Computed values

Compound & Case & Method & Remark & Result \\
\hline
clean Mo(110) & surface Mo atom (bonded to 10 Mo, and to N of the adsorbate; 0.1 Å above the adsorbate-free surface's top heavy atom) beside intact adsorbed (3-aminopropyl)triethoxysilane, coverage = 0.65/nm2 & r2SCAN ΔSCF on r2SCAN+rVV10 geometries & its lab check passed, but had no case like this & Mo 3d5/2 BE (vs. EF, one-point calibration to experiment) 227.77 eV; XPS chemical shift of Mo 3d5/2 from the substrate component -0.13 eV; initial-state part of BE(Mo 3d5/2) − BE(substrate Mo 3d5/2) 0.02 eV; final-state component of the Mo 3d5/2 CLS (referenced to the substrate line) -0.15 eV \\
Ge(100)-(2×1), with one H on each dimer atom & Mo atom (in Cl2MoO2; bonded to 2 O and 2 Cl, and to Ge of the surface) of reacted MoO2Cl2 (inserted into a surface Ge-Ge bond), coverage 0.78 per nm² & r2SCAN ΔSCF on r2SCAN+rVV10 geometries & its lab check passed, but had no case like this; its calibration, in a metal, may not carry over; other products may be lower; less sure, as electrons probably drifted into a level that the hole pulls down; less sure for a transition metal in a compound & BE(Mo 3d5/2) relative to E_vac of the surface prior to adsorption (single-line experimental calibration) 235.63 eV \\